Simulation summary

When monoclinic As3 Ga1 Mg1 Si1 (Cc) is calculated with r2SCAN+rVV10, the shear modulus G is 35 GPa and the Young's modulus of elasticity is 89 GPa.
We ran r²SCAN on tetragonal ordered Ta0.5Nb0.5Ni4 (P4/m) and found that its shear modulus G is 79 GPa and its Young's modulus of elasticity is 213 GPa.
We ran r²SCAN on tetragonal Ga1 Ge2 Re2 Si1 (P4mm) and found that its shear modulus G is 133 GPa and its Young's modulus of elasticity is 328 GPa.
When orthorhombic Fe5 O6 (Cmc21) is calculated with r2SCAN+U, the shear modulus G is 49 GPa and the Young's modulus of elasticity is 134 GPa.
We ran r²SCAN on orthorhombic O3 Sr2 Ti1 (Immm) and found that its shear modulus G is 66 GPa and its Young's modulus of elasticity is 163 GPa.
We ran r2SCAN+U on trigonal Co1 Cu3 O6 Rh2 (P-3m1) and found that its shear modulus G is 53 GPa and its Young's modulus of elasticity is 145 GPa.
When tetragonal Cl1 Cu2 S1 (I-42d) is calculated with r²SCAN, the shear modulus G is 10 GPa and the Young's modulus of elasticity is 29 GPa.
When tetragonal C2 Zn1 (P42/mnm) is calculated with r²SCAN, the shear modulus G is 33 GPa and the Young's modulus of elasticity is 88 GPa.
When Ti5HgB8 (R-3m) is calculated with r²SCAN, the shear modulus G is 155 GPa and the Young's modulus of elasticity is 374 GPa.
We ran r²SCAN on tetragonal Al1 Bi1 La1 O4 Sr2 (P4/nmm) and found that its shear modulus G is 48 GPa and its Young's modulus of elasticity is 120 GPa.
We ran r²SCAN on trigonal C4 N5 Nb5 Sc4 (P-3m1) and found that its shear modulus G is 189 GPa and its Young's modulus of elasticity is 458 GPa.
When orthorhombic Cd1 Sb2 (Pna21) is calculated with r2SCAN+rVV10, the shear modulus G is 16 GPa and the Young's modulus of elasticity is 43 GPa.
When rhombohedral O3 Si2 (R-3c) is calculated with r²SCAN, the shear modulus G is 29 GPa and the Young's modulus of elasticity is 70 GPa.
When C54 TiGe2 is calculated with r²SCAN, the shear modulus G is 92 GPa and the Young's modulus of elasticity is 221 GPa.
We ran r²SCAN on cubic Ba3 Ca12 K1 Nb16 O48 (Fm-3) and found that its shear modulus G is 88 GPa and its Young's modulus of elasticity is 227 GPa.
We ran r2SCAN+rVV10 on cubic ordered Cs0.5K0.5I (Fd-3m) and found that its shear modulus G is 6 GPa and its Young's modulus of elasticity is 15 GPa.
We ran r2SCAN+rVV10 on Ba3MgTe2S3 (P-62m) and found that its shear modulus G is 15 GPa and its Young's modulus of elasticity is 40 GPa.
We ran r²SCAN on orthorhombic ordered SnAs1.5P0.5 (Imm2) and found that its shear modulus G is 19 GPa and its Young's modulus of elasticity is 46 GPa.
We ran DFT-LDA on ScNiIn (P-62m) and found that its shear modulus G is 43 GPa and its Young's modulus of elasticity is 115 GPa.
When orthorhombic Lu1 Nd1 O6 Sc2 (Pmc21) is calculated with r²SCAN, the shear modulus G is 85 GPa and the Young's modulus of elasticity is 220 GPa.
We ran r²SCAN on Sc10Ti4N15 (C2/m) and found that its shear modulus G is 161 GPa and its Young's modulus of elasticity is 386 GPa.
When ZnBe2N2 (Cmc21) is calculated with r²SCAN, the shear modulus G is 24 GPa and the Young's modulus of elasticity is 66 GPa.
When tetragonal Ca2 Na7 Pd1 (P4/nmm) is calculated with r²SCAN, the shear modulus G is 6 GPa and the Young's modulus of elasticity is 15 GPa.
We ran r²SCAN on cubic Ba1 F6 Ir1 Li1 (F-43m) and found that its shear modulus G is 24 GPa and its Young's modulus of elasticity is 63 GPa.